Computed values

Compound  Symmetry  Functional  Remark  Result
Mg3Be4S3Te4  R3m  GGA-PBEsol  -  hole effective mass mh* harmonically averaged over directions 0.446 m₀
ordered ZnSn0.5Si0.5As2  I-42m  DFT-LDA  doubtful: it includes the strain energy of another functional's geometry  enthalpy of formation -0.15 eV per atom